- CuAl<sub>2</sub>O<sub>4</sub> (Cm, #8), temperature: 600 K: r²SCAN κ<sub>L</sub> ∥ a (within one 100 nm grain) 2.6 W/m-K, κ<sub>L</sub> along b in a single 100 nm grain 2.6 W/m-K, κ<sub>L</sub> along c in a single 100 nm grain 2.1 W/m-K
- AgScZrS<sub>4</sub> (Imma, #74), temperature: 600 K: r²SCAN κ<sub>L</sub> ∥ a (within one 100 nm grain) 1.1 W/m-K, κ<sub>L</sub> along b in a single 100 nm grain 1.0 W/m-K, κ<sub>L</sub> along c in a single 100 nm grain 0.96 W/m-K
- rutile-type CoF<sub>2</sub>, temperature: 600 K: r2SCAN+U κ<sub>L</sub> ∥ a (within one 100 nm grain) 3.5 W/m-K, κ<sub>L</sub> along b in a single 100 nm grain 3.5 W/m-K, κ<sub>L</sub> along c in a single 100 nm grain 5.6 W/m-K
- NiSiSe<sub>3</sub> (C2/m, #12), temperature: 300 K: r2SCAN+rVV10 κ<sub>L</sub> ∥ a (within one 100 nm grain) 0.62 W/m-K, κ<sub>L</sub> along b in a single 100 nm grain 18 W/m-K, κ<sub>L</sub> along c in a single 100 nm grain 0.76 W/m-K
- Ca<sub>2</sub>ZnHfS<sub>5</sub> (Cmc2<sub>1</sub>, #36), temperature: 300 K: r²SCAN κ<sub>L</sub> ∥ a (within one 100 nm grain) 2.3 W/m-K, κ<sub>L</sub> along b in a single 100 nm grain 0.76 W/m-K, κ<sub>L</sub> along c in a single 100 nm grain 0.66 W/m-K
- CaRuO4 (P-1), at 300 K: r²SCAN κ<sub>L</sub> ∥ a (within one 100 nm grain) 2.8 W/m-K, κ<sub>L</sub> along b in a single 100 nm grain 2.4 W/m-K, κ<sub>L</sub> along c in a single 100 nm grain 2.9 W/m-K
- In<sub>2</sub>GeTe (I-42d, #122), temperature: 600 K: r2SCAN+rVV10 κ<sub>L</sub> ∥ a (within one 100 nm grain) 1.5 W/m-K, κ<sub>L</sub> along b in a single 100 nm grain 1.5 W/m-K, κ<sub>L</sub> along c in a single 100 nm grain 1.3 W/m-K
- SrAu<sub>2</sub>Se<sub>2</sub> (I4<sub>1</sub>/amd, #141), temperature: 300 K: r2SCAN+rVV10 κ<sub>L</sub> ∥ a (within one 100 nm grain) 1.4 W/m-K, κ<sub>L</sub> along b in a single 100 nm grain 1.4 W/m-K, κ<sub>L</sub> along c in a single 100 nm grain 0.38 W/m-K
- BaMn2O4 (P21/m), at 300 K: r2SCAN+U κ<sub>L</sub> ∥ a (within one 100 nm grain) 9.2 W/m-K, κ<sub>L</sub> along b in a single 100 nm grain 3.0 W/m-K, κ<sub>L</sub> along c in a single 100 nm grain 2.3 W/m-K
- PtSi<sub>3</sub>P<sub>2</sub> (P1, #1), temperature: 300 K: r²SCAN κ<sub>L</sub> ∥ a (within one 100 nm grain) 7.9 W/m-K, κ<sub>L</sub> along b in a single 100 nm grain 8.6 W/m-K, κ<sub>L</sub> along c in a single 100 nm grain 7.6 W/m-K
- Ag<sub>3</sub>VSe<sub>3</sub>S (R3m, #160), temperature: 300 K: r2SCAN+rVV10 κ<sub>L</sub> ∥ a (within one 100 nm grain) 0.72 W/m-K, κ<sub>L</sub> along b in a single 100 nm grain 0.72 W/m-K, κ<sub>L</sub> along c in a single 100 nm grain 0.88 W/m-K
- CuScTe<sub>2</sub> (R3m, #160), temperature: 300 K: r2SCAN+rVV10 κ<sub>L</sub> ∥ a (within one 100 nm grain) 3.3 W/m-K, κ<sub>L</sub> along b in a single 100 nm grain 3.3 W/m-K, κ<sub>L</sub> along c in a single 100 nm grain 2.0 W/m-K
- Ca<sub>3</sub>Cr<sub>3</sub>N<sub>5</sub> (P-1, #2), temperature: 300 K: r²SCAN κ<sub>L</sub> ∥ a (within one 100 nm grain) 2.5 W/m-K, κ<sub>L</sub> along b in a single 100 nm grain 2.2 W/m-K, κ<sub>L</sub> along c in a single 100 nm grain 2.5 W/m-K
- AuCrF6 (R-3), at 600 K: r2SCAN+U κ<sub>L</sub> ∥ a (within one 100 nm grain) 2.8 W/m-K, κ<sub>L</sub> along b in a single 100 nm grain 2.8 W/m-K, κ<sub>L</sub> along c in a single 100 nm grain 3.8 W/m-K
- BaSn<sub>2</sub>S<sub>5</sub> (Pccn, #56), temperature: 600 K: r2SCAN+rVV10 κ<sub>L</sub> ∥ a (within one 100 nm grain) 1.2 W/m-K, κ<sub>L</sub> along b in a single 100 nm grain 0.75 W/m-K, κ<sub>L</sub> along c in a single 100 nm grain 0.43 W/m-K
- Sr<sub>2</sub>RhO<sub>4</sub> (I4<sub>1</sub>/acd, #142), temperature: 300 K: r²SCAN κ<sub>L</sub> ∥ a (within one 100 nm grain) 2.7 W/m-K, κ<sub>L</sub> along b in a single 100 nm grain 2.7 W/m-K, κ<sub>L</sub> along c in a single 100 nm grain 2.0 W/m-K